[HSE06] TaFeAs in Pnma, Sc_Ta defect, 1 in 8: substitutional energy = -1.31 eV
[r²SCAN] LaNi3Cu2 in P6/mmm, Co_Cu defect, 1 in 12: substitutional energy = 0.54 eV
[r²SCAN] Y2AuZn3Ga4 in C222, Cd_Ga defect (site 1 of 3), 1 in 12: substitutional energy = 0.41 eV
[PBEsol] MgRhF6 in R-3, Bi_Rh defect, 1 in 4 (remark: doubtful: the moment doesn't fit the electron count, so bands are partly filled on this k-mesh): electronic density of states near the Fermi level (within about 0.4 eV) = 0.532 states/eV per atom, spin polarization around the Fermi energy = -54.41 %, net μ_spin per cell = 3.885 Bohr magnetons, largest local spin magnetic moment μ_spin = 0.625 Bohr magnetons
[r²SCAN] Mg3Si2 in P4/mbm: unit-cell parameter a = 6.870 Å, cell length c = 4.038 Å
[PBEsol] tetragonal molybdenum digermanide (100) surface, 4.9 Å film: surface energy σ = 1.98 J m-2
[r2SCAN+SOC] Zr6C2N in P-31m, Hf_Zr defect, 1 in 18 (remark: doubtful: the cells may differ in a second way, such as a distortion that only some of them made, so their differences needn't come from the stated change): electronic density of states near the Fermi level (within about 0.4 eV) = 0.712 states/eV per atom
[HSE06] AgGaAl5 in P4/mmm, Al_i⁰ defect, 28-atom cell: electronic density of states near the Fermi level (within about 0.4 eV) = 0.309 states/eV per atom
[r²SCAN] Mg2Pb2S3Se in Pm: theoretical maximum gap around the Fermi energy = 1.095 eV, theoretical energy separation between the highest filled and lowest empty states = 1.095 eV
[r²SCAN] YTi2Ga2 in I4/mmm: net magnetic moment μ = 0.44 μB per atom
[LDA] CdHg3SeTe3 in Amm2, Se_i⁰ defect, 32-atom cell, from the pure elements (remark: doubtful: it includes the strain energy of another functional's geometry): energy of formation = 1.44 eV
[HSE06] La2Cu3MnGe4 in C222, Sb_Ge defect (site 1 of 3), 1 in 12: electronic density of states near the Fermi level (within about 0.4 eV) = 0.210 states/eV per atom, spin polarization around the Fermi energy = 23.94 %, net μ_spin per cell = 12.61 Bohr magnetons, largest local spin magnetic moment μ_spin = 4.217 Bohr magnetons